CsNa2P11 (#4) was studied in r²SCAN, where its volume equals 28 Å³ per atom.
Within r²SCAN, Mg24HgZn7O32 (P4/mmm) is found to have a volume of 10 Å³ per atom.